First-principles data

FeRh4Si2 (No. 166), (10-11) facet, film thickness 3.5 Å / hybrid DFT (HSE06) (remark: doubtful) / spin polarisation near the Fermi level -9.68 %